DFT results

When the second transition state in the aqueous cleavage of the Si-H bond of SiH2(GeH3)-H (a cluster model of SiGe) by OH⁻ with N(CH3)4⁺ (3 further explicit waters, etchant at 1 mol/L, its parts already together, associative path; at this point: Si-H breaks) is calculated with ωB97M-V/SMD//B3LYP-D4, the Si-H WBO (bond to leaving group) is 0.13, the partial charge on the central Si from IAO population analysis is 0.86 e and the charge of the departing H atom in the intrinsic atomic orbital basis is -0.55 e. We ran ωB97M-V/SMD//B3LYP-D4 on the first intermediate in the aqueous cleavage of the Si-H bond of SiH(NH2)2-H (a cluster model of hydrogen-rich nitride or polysilazane) by OH⁻ (3 further explicit waters, etchant at 1 mol/L, associative path; at this point: adduct) and found that its Si-H WBO (bond to leaving group) is 0.75, its partial charge on the central Si from IAO population analysis is 1.26 e, its charge of the departing H atom in the intrinsic atomic orbital basis is -0.34 e and its WBI(Si–O, new bond) is 0.46. We ran ωB97M-V/SMD//B3LYP-D4 on the second transition state in the aqueous cleavage of the Si-H bond of Si(SiH3)3-H (a cluster model of silicon) by F⁻ (1 further explicit water, etchant at 1 mol/L, associative path; at this point: Si-H breaks and H transfer) and found that its Si-H WBO (bond to leaving group) is 0.05, its partial charge on the central Si from IAO population analysis is 0.52 e and its charge of the departing H atom in the intrinsic atomic orbital basis is -0.14 e. When the intermediate in the aqueous cleavage of the Si-H bond of Si(OH)3-H by HF2⁻ with NH4⁺ (3 further explicit waters, etchant at 1 mol/L, its parts already together, associative path; at this point: adduct) is calculated with ωB97M-V/SMD//B3LYP-D4, the Si-H WBO (bond to leaving group) is 0.82, the partial charge on the central Si from IAO population analysis is 1.67 e, the charge of the departing H atom in the intrinsic atomic orbital basis is -0.25 e and the WBI(Si–F, new bond) is 0.44. We ran ωB97M-V/SMD//B3LYP-D4 on the second transition state in the aqueous cleavage of the Si-H bond of Si(SiH3)(OH)2-H (a cluster model of silicon) by NH2O⁻ (3 further explicit waters, etchant at 1 mol/L, associative path; at this point: Si-H breaks) and found that its Si-H WBO (bond to leaving group) is 0.10, its partial charge on the central Si from IAO population analysis is 1.47 e and its charge of the departing H atom in the intrinsic atomic orbital basis is -0.53 e. We ran ωB97M-V/SMD//B3LYP-D4 on the third intermediate in the aqueous cleavage of the Si-H bond of SiH2(NH2)-H (a cluster model of hydrogen-rich nitride or polysilazane) by F⁻ (3 further explicit waters, etchant at 1 mol/L, associative path; at this point: adduct) and found that its Si-H WBO (bond to leaving group) is 0.78, its partial charge on the central Si from IAO population analysis is 1.06 e and its charge of the departing H atom in the intrinsic atomic orbital basis is -0.32 e.